Crystal & System & Method & Remark & Thermodynamically stable charge state for E$_{F}$ at the GaN valence band maximum [e] & Stable charge q at the GaN conduction-band edge Fermi level position [e] \\
\hline
Mg_Ga near the Al$_{2}$O$_{3}$/GaN(0001) interface & depth 0.6 Å in the GaN, Ga-polar (0001) face against Al$_{2}$O$_{3}$, interface 1 & HISS & one site in one model; shallow levels aren't counted & 1 & -1 \\
C on Ga's site near the interface of Si3N4 on the polar faces of GaN & 3.7 Å into the GaN from interface 1, the Ga face, (0001), of GaN against Si3N4 & DFT (r2SCAN) & one site in one model; shallow levels aren't counted & 2 & 0.00 \\